First-principles data

| compound | space group | system | functional | remark | result |
|---|---|---|---|---|---|
| orthorhombic Pb2ZrTiO6 | Pmm2, #25 | -0.75% biaxial strain in the (100) plane | PBE | doubtful | electron band mass 0.33 m_e |
| rhombohedral Sc3AlO6 | R3, #146 | - | HSE06 | - | calculated E_g 6.19 eV |
| trigonal ScGaAl2N4 | P3m1, #156 | - | GW (G0W0 from PBEsol) | - | calculated direct gap E_g,dir 4.471 eV |
| tetragonal Be3CoO4 | I-42m, #121 | - | PBE | - | heat of formation -2.11 eV per atom |